Computed values

InGaZnO₄ in a low-density amorphous state at 5.24 g/cm³, Zn atom (bonded to 4 O; 3.62 Å from the defect) at an O vacancy holding one H (charge +1; as H on metal; the missing O was bonded to 2 In and 1 Zn; nearest metals In at 2.0 Å, In at 2.1 Å, Zn at 2.2 Å, Zn at 3.1 Å and Ga at 3.2 Å)
functional: LAK on r2SCAN geometries
remark: such values missed their lab check; a learned potential made the glass
zinc-67 quadrupolar coupling C_Q: 24.9 MHz

amorphous indium gallium zinc oxide with an atomic ratio of In:Ga:Zn = 1:1:4, Zn atom (bonded to 5 O; to 4 O without the defect; 3.85 Å from the defect) at an O vacancy holding two H (charge +2; as one H on metal and a hydroxyl; the missing O was bonded to 2 Ga and 1 Zn; nearest metals Ga at 1.8 Å, Zn at 1.9 Å, Ga at 2.0 Å, Ga at 3.2 Å and Ga at 3.4 Å)
functional: HSE06 on r2SCAN geometries
remark: such values missed their lab check; a learned potential made the glass
zinc-67 quadrupolar coupling C_Q: -19.1 MHz

amorphous In-Ga-Zn oxide (In:Ga:Zn = 5:1:6), Zn atom (bonded to 5 O; 3.66 Å from the defect) at an O vacancy holding two H (charge 0; as two H on metals; the missing O was bonded to 1 In, 1 Ga and 1 Zn; nearest metals Zn at 1.9 Å, Ga at 1.9 Å, In at 2.3 Å, Zn at 3.4 Å and Zn at 3.5 Å)
functional: r2SCAN
remark: such values missed their lab check; a learned potential made the glass
zinc-67 quadrupolar coupling C_Q: -24.4 MHz
quadrupolar asymmetry: 0.28

amorphous indium gallium zinc oxide with an atomic ratio of In:Ga:Zn = 4:2:3, Zn atom (bonded to 4 O at 1.86 to 2.05 Å), sample 4, generated by quenching, no defect introduced
functional: r2SCAN with semicore states
remark: such values missed their lab check; a learned potential made the glass
zinc-67 quadrupolar coupling C_Q: -24.3 MHz

amorphous InZnO_x (In/Zn = 1/3), Zn atom (bonded to 4 O; 3.20 Å from the defect) at interstitial H (charge +1; as a hydroxyl; nearest metals Zn at 2.5 Å, In at 2.6 Å, Zn at 2.6 Å, Zn at 2.6 Å and Zn at 2.6 Å)
functional: r2SCAN
remark: such values missed their lab check; a learned potential made the glass; the sign means little, as η is near 1
zinc-67 quadrupolar coupling C_Q: 16.8 MHz
quadrupolar asymmetry: 0.97

amorphous In-Ga-Zn oxide (In:Ga:Zn = 1:3:6), Zn atom (bonded to 4 O at 1.92 to 2.09 Å), defect-free, quenched sample 3
functional: r2SCAN
remark: such values missed their lab check; a learned potential made the glass
zinc-67 quadrupolar coupling C_Q: -24.3 MHz
quadrupolar asymmetry: 0.60

amorphous indium gallium zinc oxide with an atomic ratio of In:Ga:Zn = 2:1:1, Zn atom (bonded to 4 O; 3.27 Å from the defect) at interstitial H (charge -1; as a hydroxyl; nearest metals Ga at 2.4 Å, In at 2.7 Å, In at 2.9 Å, Zn at 2.9 Å and In at 3.1 Å)
functional: LAK on r2SCAN geometries
remark: such values missed their lab check; a learned potential made the glass; the structure isn't a minimum in HSE06; it may ionize in a larger cell; metals trap two of the electrons, and in HSE06 such forms are almost never as stable as charge +1; includes a lasting rearrangement of the glass
zinc-67 quadrupolar coupling C_Q: 25.2 MHz